BiCdO2Cl (P21/m) was studied in r2SCAN+rVV10, where its electron mass (at 13° from a) equals 0.46 m_e, its electron mass (along b) equals 0.94 m_e and its electron mass (at 13° from the normal to the ab plane) equals 0.96 m_e. Na3Er2TmO6 (C2/m) was studied in r2SCAN, where its electron mass (along b) equals 0.40 m_e, its electron mass (along a) equals 0.40 m_e and its electron mass (normal to the ab plane) equals 0.44 m_e.